First-principles data

In4AlP3Sb2 (Imm2) was studied in HSE06, where its computed band gap equals 0.7 eV.